First-principles data

According to LC-ωPBE-D3(BJ)/SMD//B3LYP-D4 with no outer waters, the conversion of [Cu(H2O)4]⁺ plus NH3 to [Cu(NH3)(H2O)2]⁺ plus 2 H2O in aqueous medium (remark: the same calculation in ωB97M-V/SMD missed its lab check; the method's mean absolute error on like measurements is 8.8 log units) has a log10 of the binding constant at 25 °C of 10.6.
At the RPBE//rev-vdW-DF2 level, the reaction SiHI* → SiI* + H* on Si-terminated tetragonal MoSi2(112) (remark: the surface itself rearranges) shows an activation barrier from the adsorbed reactant of 0.59 eV.
According to r²SCAN, the Σ3 (112)[1-10] symmetric tilt grain boundary in CsCl-type RuAl (remark: not checked against measurements) has a work of separation of 4.86 J/m².
According to r2SCAN+rVV10, a top Ni atom (originally bonded to 5 Cl) carrying 2 NH3 on NiCl2(10-14) slab (1.44 nm² supercell) has a Bader charge of the Ni atom of 1.15 e, a total Bader charge of the ligands of 0.24 e, an outward displacement of the Ni atom of 0.23 Å, a length of the Ni atom's shortest bond to the surface of 2.38 Å and a number of the Ni atom's remaining bonds to the surface of 4.